Simulation summary

compound, symmetry, theory, result
Al3Co, Pm-3m, PBEsol, lowest optical-branch frequency at the BZ center (negative for an imaginary mode) 152.1 cm⁻¹
Na2Li2TeSe, R3m, PBE, CBM effective mass 0.26 m_e